- orthorhombic BaTiO3, shear strain of +1.5% between the [010] and [001] directions: DFT (r2SCAN) average nearest-neighbor distance 2.062 angstrom, shortest Ba nearest-neighbour distance 2.771 angstrom, d_max from Ba to its first coordination shell 2.978 angstrom
- Hf4AsGaN2 (space group P-6m2, hexagonal), fixed Hf4AuGaN2 cell: DFT (r2SCAN) average nearest-neighbor distance 2.415 angstrom, mean distance d_avg of the 12 nearest atoms from the As site 2.983 angstrom
- Ti2Se (space group P6_3/mmc, hexagonal), fixed Ti2Te cell: DFT (r2SCAN) average nearest-neighbor distance 2.719 angstrom, mean distance d_avg of the 6 nearest atoms from the Se site 2.719 angstrom
- PtPd2Au (space group P4/mmm), on the lattice of PtPd2Cu: DFT (r2SCAN) average nearest-neighbor distance 2.716 angstrom, mean distance d_avg of the 12 nearest atoms from the Au site 2.720 angstrom
- zinc-blende CdTe, shear strain of +1.5% between the [001] and [110] directions: hybrid DFT (HSE06) average nearest-neighbor distance 2.837 angstrom, shortest Te nearest-neighbour distance 2.837 angstrom, d_max from Te to its first coordination shell 2.847 angstrom
- ScAl3N4 (space group P3m1, trigonal), (0001) plane strained biaxially by -3%, remaining dimensions unchanged: DFT (r2SCAN) average nearest-neighbor distance 1.883 angstrom, shortest N nearest-neighbour distance 1.857 angstrom, d_max from N to its first coordination shell 2.126 angstrom
- Sn5SSe3Te (space group R3m, rhombohedral), fixed Pb5SSe3Te cell: DFT (r2SCAN) average nearest-neighbor distance 2.922 angstrom, mean distance d_avg of the 6 nearest atoms from the Sn site 3.117 angstrom
- Sr3As2 (space group P-3m1), on the lattice of Sr3P2: DFT (PBEsol) average nearest-neighbor distance 3.060 angstrom, mean distance d_avg of the 8 nearest atoms from the As site 3.171 angstrom
- Zr2HfNbSe8 (space group C2/m, monoclinic), (100) plane strained biaxially by +2%, remaining dimensions unchanged: r2SCAN+rVV10 average nearest-neighbor distance 2.651 angstrom, shortest Nb nearest-neighbour distance 2.630 angstrom, d_max from Nb to its first coordination shell 2.638 angstrom
- NbTiB4 (space group P6/mmm, hexagonal), fixed ZrTiB4 cell: DFT (r2SCAN) average nearest-neighbor distance 2.013 angstrom, mean distance d_avg of the 12 nearest atoms from the Nb site 2.500 angstrom
- SnGe (space group Imm2), +1.12% shear strain between [010] and [100]: DFT (r2SCAN) average nearest-neighbor distance 2.570 angstrom, shortest Ge nearest-neighbour distance 2.489 angstrom, d_max from Ge to its first coordination shell 2.680 angstrom
- ZrRuZn2 (space group P4/mmm), on the lattice of ZrRuAu2: DFT (r2SCAN) average nearest-neighbor distance 2.772 angstrom, mean distance d_avg of the 12 nearest atoms from the Zn site 2.887 angstrom
- tetradymite-type Bi2Te2Se (space group R-3m, rhombohedral), shear strain of +5.4% between the [11-20] and [1-100] directions: r2SCAN+D3(BJ) average nearest-neighbor distance 3.031 angstrom, shortest Bi nearest-neighbour distance 3.022 angstrom, d_max from Bi to its first coordination shell 3.119 angstrom
- CaMgSeS (space group Amm2, orthorhombic), -3.6% [010] uniaxial strain, lateral dimensions fixed: hybrid DFT (HSE06) average nearest-neighbor distance 2.558 angstrom, shortest Ca nearest-neighbour distance 2.716 angstrom, d_max from Ca to its first coordination shell 2.986 angstrom
- YScV2O8 (space group I-4), +1.5% biaxial strain in the (001) plane, other dimensions held: DFT (r2SCAN) average nearest-neighbor distance 1.829 angstrom, shortest Sc nearest-neighbour distance 2.276 angstrom, d_max from Sc to its first coordination shell 2.300 angstrom
- SrSnO3 (space group Cmcm, orthorhombic), fixed CaSnO3 cell: DFT (r2SCAN) average nearest-neighbor distance 2.128 angstrom, mean distance d_avg of the 8 nearest atoms from the Sr site 2.520 angstrom
- Sc2SeTe2 (space group R-3m, rhombohedral), shear strain of +1.5% between the [1-100] and [11-20] directions: r2SCAN+rVV10 average nearest-neighbor distance 2.820 angstrom, shortest Sc nearest-neighbour distance 2.813 angstrom, d_max from Sc to its first coordination shell 2.883 angstrom
- Y2AuGe (space group Amm2), on the lattice of Y2PdGe: DFT (r2SCAN) average nearest-neighbor distance 2.897 angstrom, mean distance d_avg of the 9 nearest atoms from the Au site 2.974 angstrom
- TiW2O8 (space group P-3m1, trigonal), fixed HfW2O8 cell: HSE06+D3 average nearest-neighbor distance 1.788 angstrom, mean distance d_avg of the 6 nearest atoms from the Ti site 1.965 angstrom
- Ga5AlAs4Bi2 (space group P3m1, trigonal), fixed Ga5AlAs4Sb2 cell: DFT (r2SCAN) average nearest-neighbor distance 2.476 angstrom, mean distance d_avg of the 4 nearest atoms from the Bi site 2.640 angstrom
- Pt2Al3 (space group I4/mmm, tetragonal), fixed Co2Al3 cell: DFT (r2SCAN) average nearest-neighbor distance 2.476 angstrom, mean distance d_avg of the 8 nearest atoms from the Pt site 2.507 angstrom
- Cd4HgZnS6 (space group P3m1, trigonal), fixed Cd4HgZnSe6 cell: hybrid DFT (HSE06) average nearest-neighbor distance 2.604 angstrom, mean distance d_avg of the 4 nearest atoms from the S site 2.634 angstrom
- RbVCl3 (space group P6_3/mmc, hexagonal), fixed CsVCl3 cell: hybrid DFT (HSE06) average nearest-neighbor distance 2.741 angstrom, mean distance d_avg of the 12 nearest atoms from the Rb site 3.783 angstrom
- MoW3 (space group Immm, orthorhombic), fixed TaW3 cell: DFT (r2SCAN) average nearest-neighbor distance 2.766 angstrom, mean distance d_avg of the 8 nearest atoms from the Mo site 2.768 angstrom